- As2S2Se [R-3m], in the unit cell of Sc2S2Se: HSE06+D3(BJ) mean electron mass 0.18 m_e